{"compound": "(2 1 0)-oriented FeB-type TiSi surface", "space_group": "#62", "system": "Si-terminated, with Ti beneath", "method": "DFT-r2SCAN", "work function [eV]": 4.43}
{"compound": "(1 0 0)-oriented SrMg4Ag2 surface", "space_group": "#136", "system": "Sr-terminated, with Mg beneath", "method": "DFT-r2SCAN", "work function [eV]": 2.62}
{"compound": "(0 0 1)-oriented Sm2Cr2C3 surface", "space_group": "#12", "system": "Sm-terminated, with C beneath", "method": "DFT-r2SCAN", "work function [eV]": 2.32}
{"compound": "(1 1 0)-oriented Sn5S6 surface", "space_group": "#12", "system": "S-terminated, with Sn and S beneath", "method": "r2SCAN+rVV10", "work function [eV]": 4.60}
{"compound": "(0001)-oriented BaHf4S8 surface", "space_group": "#166", "system": "Ba-terminated, with 4 S beneath", "method": "r2SCAN+rVV10", "work function [eV]": 1.95}
{"compound": "(10-10)-oriented ZrRu6P4 surface", "space_group": "#187", "system": "Ru-terminated, with 2 P beneath", "method": "DFT-r2SCAN", "work function [eV]": 4.13}
{"compound": "MgRuO4", "space_group": "Pnc2", "system": "(011) surface, ending in O over Mg", "method": "DFT-r2SCAN", "work function [eV]": 6.14}
{"compound": "Tb2CoGa8", "space_group": "P4/mmm", "system": "(100) surface, ending in 5 Ga over Tb2CoGa3", "method": "DFT-r2SCAN", "work function [eV]": 4.56}
{"compound": "(0 0 1)-oriented Ti5In2Sn surface", "space_group": "#139", "system": "terminated by 2 Ti, with TiSn beneath", "method": "DFT-r2SCAN", "work function [eV]": 4.01}
{"compound": "(1 0 1)-oriented LaAu3Si surface", "space_group": "#107", "system": "terminated by half a layer of La, with Au beneath", "method": "DFT-r2SCAN", "work function [eV]": 3.20}
{"compound": "(0001)-oriented CaGe2 surface", "space_group": "#186", "system": "Ca-terminated, with Ge beneath", "method": "DFT-r2SCAN", "work function [eV]": 3.60}
{"compound": "(1 0 1)-oriented MnP-type WP surface", "space_group": "#62", "system": "P-terminated, with P and W beneath", "method": "DFT-r2SCAN", "work function [eV]": 4.72}
{"compound": "(0001)-oriented Sr2Ni3CuSi2 surface", "space_group": "#156", "system": "terminated by half a layer of Sr, with Ni beneath", "method": "DFT-r2SCAN", "work function [eV]": 2.38}
{"compound": "Zr5TaN6", "space_group": "C2/m", "system": "(001) surface, ending in 3 N over Zr2Ta", "method": "DFT-r2SCAN", "work function [eV]": 5.51}
{"compound": "(1 0 3)-oriented SrAg2InGe surface", "space_group": "#44", "system": "terminated by half a layer of In, with 2 Ag beneath", "method": "DFT-r2SCAN", "work function [eV]": 3.76}
{"compound": "HfV2", "space_group": "I4122", "system": "(001) surface, ending in Hf over 2 V", "method": "DFT-r2SCAN", "work function [eV]": 3.61}
{"compound": "(0 1 0)-oriented Ba7Al4Sb9 surface", "space_group": "#59", "system": "Ba-terminated, with Sb and Ba2AlSb2 beneath", "method": "r2SCAN+rVV10", "work function [eV]": 2.74}
{"compound": "(0 1 0)-oriented MnPd7 surface", "space_group": "#65", "system": "terminated by 2 Pd, with 2 Pd and MnPd beneath", "method": "DFT-r2SCAN", "work function [eV]": 4.69}
{"compound": "(1 0 1)-oriented Rh4Zn2AlSn surface", "space_group": "#123", "system": "terminated by 2 Rh, with AlSn beneath", "method": "DFT-r2SCAN", "work function [eV]": 4.65}
{"compound": "(1 0 1)-oriented Mn3Co4Al surface", "space_group": "#139", "system": "terminated by half a layer of Al, with Co beneath", "method": "DFT-r2SCAN", "work function [eV]": 4.39}
{"compound": "(0001)-oriented Sn2TeSe surface", "space_group": "#160", "system": "Te-terminated, with Sn beneath", "method": "r2SCAN+rVV10", "work function [eV]": 5.00}
{"compound": "(0 0 1)-oriented Sr13Al6Si8O surface", "space_group": "#12", "system": "SrO-terminated, with Si beneath", "method": "DFT-r2SCAN", "work function [eV]": 2.49}
{"compound": "(1 1 0)-oriented Mn5Si surface", "space_group": "#65", "system": "terminated by half a layer of Mn, with Mn, Mn and Si beneath", "method": "DFT-r2SCAN", "work function [eV]": 3.78}
{"compound": "(10-11)-oriented Ba2CaPt7B2 surface", "space_group": "#166", "system": "terminated by half a layer of Pt, with Ca beneath", "method": "DFT-r2SCAN", "work function [eV]": 3.14}
{"compound": "(1 0 0)-oriented CaBe13 surface", "space_group": "#226", "system": "Ca-terminated, with 2 Be beneath", "method": "DFT-r2SCAN", "work function [eV]": 2.43}
{"compound": "(0001)-oriented SrAg5 surface", "space_group": "#191", "system": "SrAg2-terminated, with 3 Ag beneath", "method": "DFT-r2SCAN", "work function [eV]": 3.58}
{"compound": "(10-11)-oriented CaCu5-type NdPt5 surface", "system": "Pt-terminated, with NdPt2 beneath", "method": "DFT-r2SCAN", "work function [eV]": 4.55}
{"compound": "(1 0 1)-oriented Sr2IrO4 surface", "space_group": "#139", "system": "terminated by half a layer of O, with IrO beneath", "method": "DFT-r2SCAN", "work function [eV]": 5.56}
{"compound": "(1 0 0)-oriented CuSnIrS4 surface", "space_group": "#74", "system": "terminated by half a layer of Sn, with S beneath", "method": "DFT-r2SCAN", "work function [eV]": 5.17}
{"compound": "(3 1 1)-oriented Ti8ON7 surface", "space_group": "#225", "system": "terminated by 2 Ti (out of 3 Ti), with 4 N beneath", "method": "DFT-r2SCAN", "work function [eV]": 3.65}
{"compound": "(0 0 1)-oriented Hf2Pt2InSb surface", "space_group": "#122", "system": "terminated by half a layer of Pt, with Hf2InSb beneath", "method": "DFT-r2SCAN", "work function [eV]": 3.97}
{"compound": "(1 0 -1)-oriented CaSb2 surface", "space_group": "#11", "system": "Ca-terminated, with Sb beneath", "method": "r2SCAN+rVV10", "work function [eV]": 3.53}